| formula | symmetry | functional | formation energy [eV/atom] |
|---|---|---|---|
| SbGaO3 | Cm | MACE-MPA-0 (machine-learned potential) | -1.68 |
| Sr3MgO4 | Pm-3m | r²SCAN | -2.77 |